Calculated properties

Task: estimate the r²SCAN+rVV10//rev-vdW-DF2 result for the reaction Hf(cyclo[C(CH2)CHCHCHCH])(CH3O)(MeCp)(CH3)* → Hf(CH3O)(MeCp)(CH3)* + cyclo[C(CH2)CHCHCHCH]* on Si-terminated HfSi(210) (axes b < c < a) (remark: the same calculation in rev-vdW-DF2 missed its lab check; an adsorbate's ring lies on the surface, and has nearly left its metal).
Answer: forward activation barrier from the adsorbed reactant 0.52 eV

Q: What does PBEsol on HSE06 geometries give for the Y_Zr–H_i pair in HfZrO4 (Pc) (polar orthorhombic phase, Hf and Zr in alternate (001) planes, charge -1, spin 1/2, about C1 symmetry, nucleus: Zr with 7 O at 2.04 to 2.31 Å, 3.55 Å from the atom with the most spin) (remark: not checked against measurements; this charge is never the stable one)?
A: The e²qQ/h (⁹¹Zr) is 21.3 MHz.

Task: estimate the HSE06 result for the Hf_Al–V_Al pair in wurtzite AlN (P6_3mc) (charge -1, spin 1/2, about C1 symmetry, nucleus: N with 3 Al at 1.87 to 1.89 Å, with the most spin).
Answer: ¹⁴N principal hyperfine coupling constant (smallest in magnitude) -8.53 MHz, ¹⁴N A-tensor eigenvalue of intermediate magnitude -8.66 MHz, principal ¹⁴N hyperfine coupling constant of largest magnitude 105 MHz and part of the ¹⁴N hyperfine constant a_iso due to core-electron spin polarization -37.4 MHz

Task: estimate the result of a collision-limit estimate on CCSD(T)//PBE0-D3(BJ) for the gas-phase reaction In(SiH3)Cl2 → In(SiH3)Cl + Cl (remark: not checked against measurements).
Answer: log10 of the upper limit to the high-pressure-limit rate constant (s⁻¹) at 200 °C -24.3, log10 of the upper limit to the high-pressure-limit rate constant (s⁻¹) at 300 °C -17.1 and log10 of the upper limit to the high-pressure-limit rate constant (s⁻¹) at 400 °C -12.0

Q: What does HSE06 on r²SCAN geometries give for an O atom (bonded to 2 Ga and 1 Zn; 2.98 Å from the defect) at interstitial H (charge -1; as a hydroxyl; nearest metals Zn at 2.2 Å, Ga at 2.5 Å, Zn at 2.5 Å, Zn at 2.7 Å and Ga at 3.0 Å) in amorphous GaZnO_x (Ga/Zn = 1/1) (remark: such values missed their lab check; a learned potential made the glass; metals trap two of the electrons)?
A: The nuclear quadrupole coupling constant C_Q of ¹⁷O is -5.12 MHz.

Q: What does DLPNO-CCSD(T)/CBS//B3LYP-D4 plus ωB97M-V/SMD solvation give for the aqueous cleavage of the Si-H bond of Si(CH3)3-H (a cluster model of hydrogen-rich SiC or SiCO) by HF (3 further explicit waters, etchant at 1 mol/L, direct path with no adduct) (remark: this method missed its lab check; the change with temperature is unreliable)?
A: The log10 of the Eyring rate constant per bond (s⁻¹) at 80 °C and 1 M etchant is -9.6.

Task: estimate the transition-state theory on rev-vdW-DF2//r²SCAN+rVV10 result for the etch step (*N)2SiF2 + HCl(g) → (*N)SiClF2 + *NH (HCl breaking the Si-N back bond; once the site has reacted with 1 HF; the site also has a dative bond to *NH2) on β-Si3N4(0001) with 6.0 NH2 and 6.0 NH per nm² (1.50 nm² cell) (remark: r2SCAN+rVV10 missed its lab check on barriers; a higher saddle may lie on the way; a lower path may exist).
Answer: log10 of the rate of passing over the activation barrier in s⁻¹ per available site, gas reactant at 1 Torr, 250 °C -17.4, log10 of the rate of passing over the activation barrier in s⁻¹ per available site, gas reactant at 1 Torr, 600 °C -9.6, base-10 logarithm of the forward rate constant in s⁻¹ at 25 °C, with the adsorbed state as the initial state -35.8, base-10 logarithm of the forward rate constant in s⁻¹ at 250 °C, with the adsorbed state as the initial state -15.1 and base-10 logarithm of the forward rate constant in s⁻¹ at 600 °C, with the adsorbed state as the initial state -4.0

Task: estimate the LC-ωPBE-D3(BJ)/SMD//B3LYP-D4 result for the aqueous oxidation of the Si-Si bond of SiF3-SiH2BH3⁻ (a cluster model of boron-doped silicon) by peracetic acid (microsolvated by 3 additional H2O, c(etchant) = 1 mol/L, oxidation in multiple steps) (remark: this method missed its lab check).
Answer: Gibbs free energy of association of the separated reactants into the reactant complex at 25 °C 24.7 kJ mol⁻¹, ΔGIM relative to the sum of the isolated reactants (adduct intermediate, T = 25 °C) 54.3 kJ mol⁻¹, ΔG(TS2) vs. separated reactants (Si–O formation, Si–Si and O–O scission, H transfer, 25 °C) 84.0 kJ mol⁻¹ and product-complex free energy at 25 °C, referenced to the free reactants -493.3 kJ mol⁻¹